Calculated properties

MnPd8Te2 (No. 12) by r²SCAN -> volume per atom 16.4 Å3/atom
Cr2O6Pd (No. 58), neutral O vacancy (VO), under oxygen-rich conditions by r²SCAN -> formation energy E_f 1.86 eV
Co4FeGa (No. 12), transition: Curie by r2SCAN linear response -> linear-response mean-field estimate of the Curie point 2292 K, θCW (linear response) 2251 K, linear-response magnon bandwidth W 1222 meV, spin wave stiffness coefficient calculated by the linear-response method 577 meV Å²
Fe8Ir (No. 148) by r²SCAN -> bulk elastic modulus 188 GPa